compound & symmetry & theory & gap slope with pressure [meV/GPa] & computed gap slope with log volume [eV] & computed least direct gap slope with log volume [eV] & hydrostatic bulk modulus [GPa] \\
\hline
Ba$_{3}$Sc(CO$_{3}$)F$_{7}$ & Cmcm, no. 63 & r2SCAN & 28.6 & -1.79 & -1.90 & 62.8 \\
CeRh$_{2}$O$_{5}$ & Pnma, no. 62 & r2SCAN & 4.8 & -1.05 & -1.07 & 217 \\